Computed values

Calculations on an O atom (bonded to 2 Ga and 1 Zn; to 2 Ga and 2 Zn without the defect; 3.68 Å from the defect) at an O vacancy (charge 0; the missing O was bonded to 2 In, 1 Ga and 1 Zn; nearest metals In at 2.1 Å, Zn at 2.2 Å, In at 2.3 Å, Ga at 2.4 Å and Zn at 3.3 Å) in amorphous form of InGaZnO$_{4}$ with LAK on r²SCAN geometries (remark: such values missed their lab check; a learned potential made the glass) yield a nuclear quadrupole coupling constant C_Q of ¹⁷O of 4.81 MHz.